Simulation summary

Compound, Symmetry, Theory, Result
Lu8C3N, R-3m, PET-MAD-S 1.6 (machine-learned potential), c44 25.86 GPa; max. Γ phonon freq. (computed cell) 497.2 cm^-1; Hill-averaged Poisson ratio 0.232; polycrystalline longitudinal sound velocity 3.369 km s⁻¹; isotropic aggregate V_S 1.991 km s⁻¹; elastic Debye temperature θ_D 241.0 K
ScRh₄, "I4/m, #87", PET-MAD-S 1.6 (machine-learned potential), c44 112.1 GPa; Hill-averaged Poisson ratio 0.293; polycrystalline longitudinal sound velocity 5.462 km s⁻¹; isotropic aggregate V_S 2.954 km s⁻¹; elastic Debye temperature θ_D 400.5 K
RbAuO, "I4/mmm, #139", B3LYP, c44 6.90 GPa; Hill-averaged Poisson ratio 0.316; polycrystalline longitudinal sound velocity 2.515 km s⁻¹; isotropic aggregate V_S 1.304 km s⁻¹; elastic Debye temperature θ_D 146.9 K
LaAuO, "R-3m, #166", MACE-MPA-0 (machine-learned potential), c44 38.35 GPa; Hill-averaged Poisson ratio 0.355; polycrystalline longitudinal sound velocity 3.602 km s⁻¹; isotropic aggregate V_S 1.707 km s⁻¹; elastic Debye temperature θ_D 205.6 K
NaGeP, P63mc, PET-OMAD-S (machine-learned potential), c44 18.59 GPa; Hill-averaged Poisson ratio 0.237; polycrystalline longitudinal sound velocity 4.835 km s⁻¹; isotropic aggregate V_S 2.838 km s⁻¹; elastic Debye temperature θ_D 337.6 K
Ca2LaAu2, P4/mbm, DFT (PBEsol), c44 24.81 GPa; Hill-averaged Poisson ratio 0.324; polycrystalline longitudinal sound velocity 3.207 km s⁻¹; isotropic aggregate V_S 1.637 km s⁻¹; elastic Debye temperature θ_D 182.3 K
NiIn₃, "P4₂/mnm, #136", PET-OMat-S (machine-learned potential), c44 23.76 GPa; max. Γ phonon freq. (computed cell) 202.7 cm^-1; Hill-averaged Poisson ratio 0.355; polycrystalline longitudinal sound velocity 3.292 km s⁻¹; isotropic aggregate V_S 1.560 km s⁻¹; elastic Debye temperature θ_D 187.1 K
BaZn2Al, R3m, MACE-MPA-0 (machine-learned potential), c44 19.14 GPa; Hill-averaged Poisson ratio 0.263; polycrystalline longitudinal sound velocity 3.871 km s⁻¹; isotropic aggregate V_S 2.194 km s⁻¹; elastic Debye temperature θ_D 245.6 K
SnS2, P42/nmc, DFT (LDA), c44 16.04 GPa; Hill-averaged Poisson ratio 0.298
GaAl5P4As2, P3m1, GFN1-xTB (tight binding), "c44 30.02 GPa; Hill-averaged Poisson ratio 0.282; theoretical Vickers hardness (H_v, empirical model) 5.212 GPa"
Hf₄Ti₃CN₆, "R3m, #160", PET-OMAD-S (machine-learned potential), c44 193.0 GPa; Hill-averaged Poisson ratio 0.238
Y₂Sc₃In₂N₇, "I4mm, #107", PET-MAD-S 1.6 (machine-learned potential), c44 130.6 GPa; Hill-averaged Poisson ratio 0.206